- Ru2NiCu (P4/mmm): PBEsol density of states N(E) averaged over approximately EF ± 0.4 eV 1.252 states/eV per atom
- GaAl2C (No. 194), substitutional silicon on the gallium site, doped with 5.56% silicon: r2SCAN density of states N(E) averaged over approximately EF ± 0.4 eV 0.207 states/eV per atom
- InSiTe3, neutral Te vacancy in a sheet, 30-atom cell: r2SCAN (remark: doubtful) valence band maximum below the vacuum level 5.44 eV
- La2Zn5Sn (P21/m), neutral La interstitial, 32-atom cell: PBEsol density of states N(E) averaged over approximately EF ± 0.4 eV 0.461 states/eV per atom